Computed values

crystal  system  theory  remark  result
SnO2 (P42/mnm) with As on 2.08% of the Sn sites (5.7×10²⁰ cm⁻³)  periodic array of neutral dopants, at the undoped r2SCAN lattice, no spin-orbit coupling  TASK on r²SCAN geometries  not checked against measurements  ΔE of the lowest split CBM level (doped minus undoped) -0.215 eV; fraction of conduction-band-edge spectral weight in the lowest of the split levels 91 %; change in energy on doping of the second-lowest level arising from the conduction band edge splitting 1.518 eV; spectral weight (split conduction band edge, 2nd-lowest level) 7 %
C2/m β-Ga2O3 with 4.17% P-for-Ga substitution (1.6×10²¹ dopants per cm³)  neutral impurity under periodic boundary conditions, site surrounded by 4 O, site-symmetry group m (Cs), cell held at the undoped r2SCAN lattice, without spin-orbit coupling  LAK on r²SCAN geometries  not checked against measurements; another form is close in energy, and other methods may prefer it; the conduction band edge is ill-defined  ΔE of the lowest split CBM level (doped minus undoped) -1.039 eV; fraction of conduction-band-edge spectral weight in the lowest of the split levels 39 %; change in energy on doping of the second-lowest level arising from the conduction band edge splitting 0.465 eV; spectral weight (split conduction band edge, 2nd-lowest level) 58 %
2H-phase MoS2 (P63/mmc) with 2.08% F-for-S substitution (dopant concentration 7.7×10²⁰ cm⁻³)  bulk layered crystal, periodic neutral dopants, undoped r2SCAN+rVV10 lattice, site symmetry m, no SOC  TASK on r²SCAN+rVV10 geometries  not checked against measurements; another form is close in energy, and other methods may prefer it  ΔE on doping (lowest sublevel of the split CB edge, majority spin) -0.151 eV; percentage spectral weight in the lowest-lying majority-spin level of the split conduction band bottom 8 %; energy shift upon doping of the second-lowest majority-spin level of the split conduction band minimum -0.004 eV; majority-spin spectral weight of the second-lowest split conduction-band-edge level 73 %; doping-induced shift of the third-lowest level into which the conduction band edge splits, majority spin 0.139 eV; spectral weight of the third-lowest component of the split conduction band edge, spin majority 9 %
cubic BN (F-43m) containing 5.3×10²¹ cm⁻³ substitutional S on N sites (6.25% site fraction)  non-SOC calculation, ordered array of neutral impurities, host at its undoped r2SCAN lattice constants  HSE06 on r²SCAN geometries  not checked against measurements  ΔE of the lowest split CBM level (doped minus undoped) -0.757 eV; fraction of conduction-band-edge spectral weight in the lowest of the split levels 32 %; change in energy on doping of the second-lowest level arising from the conduction band edge splitting -0.443 eV; spectral weight (split conduction band edge, 2nd-lowest level) 66 %
Sc-substituted GaP (F-43m, 3.12% Sc occupancy on the Ga site, 7.7×10²⁰ cm⁻³)  non-SOC calculation, ordered array of neutral impurities, host at its undoped r2SCAN lattice constants  LAK on r²SCAN geometries  not checked against measurements  ΔE of the lowest split CBM level (doped minus undoped) -0.180 eV; fraction of conduction-band-edge spectral weight in the lowest of the split levels 59 %; change in energy on doping of the second-lowest level arising from the conduction band edge splitting 0.081 eV; spectral weight (split conduction band edge, 2nd-lowest level) 21 %; shift ΔE of the third-lowest CBM-derived level upon doping 0.451 eV; spectral weight of the third-lowest split conduction-band-edge level 9 %
2H-phase WSe2 (P63/mmc) with 4.17% Hf-for-W substitution (dopant concentration 6.7×10²⁰ cm⁻³)  ordered uncharged dopants in a bulk layered crystal, r2SCAN+rVV10-optimized lattice of the undoped material, spin-orbit effects ignored  LAK on r²SCAN+rVV10 geometries  not checked against measurements  ΔE of the lowest split CBM level (doped minus undoped) -0.011 eV; fraction of conduction-band-edge spectral weight in the lowest of the split levels 37 %; change in energy on doping of the second-lowest level arising from the conduction band edge splitting 0.051 eV; spectral weight (split conduction band edge, 2nd-lowest level) 29 %; shift ΔE of the third-lowest CBM-derived level upon doping 0.124 eV; spectral weight of the third-lowest split conduction-band-edge level 29 %